## Sn3STe2 (space group P-3m1)
WC results
GH: 30.99 GPa
Hill Young's modulus EH: 77.70 GPa
elastic stiffness c11: 93.19 GPa
elastic stiffness c12: 26.94 GPa
elastic stiffness c13: 40.29 GPa
elastic stiffness c33: 72.16 GPa

## face-centered cubic palladium, +2% biaxial strain in the (001) plane, other dimensions held
MS2 results
mean density of states in a window of roughly ±0.2 eV centred on EF: 1.997 states/eV per atom
average Fermi velocity: 2.984 10⁵ m/s